r²SCAN run on Ba₈Au₂P (C2/m), (100) surface, film thickness 19.9 Å finished: work function = 2.39 eV
GGA-PBEsol run on Hf₆PdGa₂ (P6̄2m), (101̄0) surface, film thickness 20.2 Å finished: work function = 4.16 eV
r²SCAN+SOC run on YZnSn₂ (P4/nmm), (100) surface, film thickness 8.6 Å finished: work function = 3.93 eV
GAM run on Sc3RuPt2 (P-3m1), (10-10) surface, 15.8 Å film finished: work function = 3.39 eV
r²SCAN run on RhCo2Ni2Al5 (P4/mmm), (110) surface, 6.1 Å film finished: work function = 4.85 eV
r²SCAN run on Hf2TaSe6, sheet finished: work function = 5.02 eV
r²SCAN run on Hf2NbWC4 (C2/m), (010) surface, 4.7 Å film finished: work function = 3.81 eV
r²SCAN run on PdAuSn (I4mm), (110) surface, film thickness 7.5 Å (remark: doubtful) finished: work function = 4.53 eV
GGA-PBEsol run on Mg₆In₈Ga (R3̄), (0001) surface, film thickness 12.2 Å finished: work function = 4.01 eV
r²SCAN run on Ta₁₀W (C2/m), (100) surface, film thickness 5.8 Å finished: work function = 3.59 eV
r²SCAN run on V2Pt (I4/mmm), (101) surface, 12.9 Å film finished: work function = 4.45 eV
HSE06 run on ZrPdSb (Pnma), (001) surface, 11.9 Å film finished: work function = 3.72 eV
r²SCAN run on EuNiSi₂ (Cmcm), (001) surface, film thickness 8.0 Å (remark: not the ground state) finished: work function = 3.87 eV
GGA-PBEsol run on ReB2-type RuB2 (P63/mmc), (10-10) surface, 10.0 Å film finished: work function = 5.06 eV
HSE12s run on BaCaNi4Ge2 (P-6m2), (11-20) surface, 6.1 Å film finished: work function = 3.04 eV
GGA-PBEsol run on La₆Ru₂Zn (C2/m), (010) surface, film thickness 10.5 Å finished: work function = 3.03 eV
r²SCAN run on IrPd₂Sn₄ (R3̄m), (101̄1) surface, film thickness 10.8 Å finished: work function = 4.36 eV
r²SCAN run on Fe₃PtNi₂, film, in (110) orientation,, film thickness ~7 Å, plane indexed on the ordered lattice, Ru replacing the outermost Fe atoms (remark: doubtful) finished: work function = 4.93 eV
GGA-PBEsol run on Sc₄AsSe₄ (I4/m), (001) surface, film thickness 5.4 Å finished: work function = 3.78 eV
MS-PBEl run on 4H-Ag (P6₃/mmc), (101̄1) surface, film thickness 9.0 Å finished: work function = 4.25 eV [measured: Ag (phase not stated): work function = 4.1 eV (adjusted value, contact potential)]
LDA run on VMo4 (C2/m), (100) surface, 6.3 Å film finished: work function = 4.38 eV
r²SCAN+rVV10 run on Ag₂TcBr₆ (R3̄), 2D slab, 1 layer thick finished: work function = 5.99 eV
r²SCAN+SOC run on Sc3Pt2Ag3 (P-62m), (10-10) surface, 18.8 Å film finished: work function = 3.69 eV
GGA-PBEsol run on Ra2YMoO6 (Fm-3m), (110) surface, 6.0 Å film finished: work function = 3.09 eV
HSE06 run on Zr₂Sn (I4/mmm), (101) surface, film thickness 13.8 Å finished: work function = 3.06 eV
r²SCAN run on CrIr (Cmmm), (100) surface, film thickness 5.7 Å (remark: doubtful) finished: work function = 4.48 eV
r²SCAN run on CoNiGe2 (Pmn21), (010) surface, 5.3 Å film finished: work function = 4.72 eV
LDA run on RuZn3 (I4/mmm), (100) surface, 9.3 Å film finished: work function = 4.26 eV
HSE12s run on Cu₅Ge (C2/m), (100) surface, film thickness 11.4 Å finished: work function = 3.94 eV
r²SCAN run on FeB-type LaSi, (001) surface, film thickness 6.0 Å finished: work function = 2.99 eV
r²SCAN run on AgZnTe₂, film, in (110) orientation,, around 9 angstroms thick, outermost tellurium swapped out for sulfur (remark: doubtful: the cells may differ in a second way, such as a distortion that only some of them made, so their differences needn't come from the stated change) finished: work function = 5.48 eV
GGA-PBEsol run on Sc₂Ti₂CBi₂, film, in (001) orientation,, film thickness ~15 Å, plane indexed on the ordered lattice, La replacing the outermost Sc atoms finished: work function = 2.26 eV